First-principles data

Crystal, Symmetry, System, Method, Theoretical energy gap [eV]
Sc2TiN2, R-3m, -, MS0, 0.00
MoRuAg, "I4mm, tetragonal", -, HSE12s, 0.00
B2 IrAl, Pm-3m, -, HSE12, 0.00
In2Ga3NAs4, "R3m, rhombohedral", "biaxial ε∥ = +2%, (0001) plane", hybrid DFT (HSE06), 0.00
CsNaS2, "Imm2, orthorhombic", -, hybrid DFT (HSE06), 2.65
CSi3, P-6m2, -, r2SCAN+SOC, 0.00
Zr2AlSi2, "Immm, orthorhombic", -, DFT (PBEsol), 0.00
NaInSe2, "C2, monoclinic", -, DD-r2SCANH, 2.28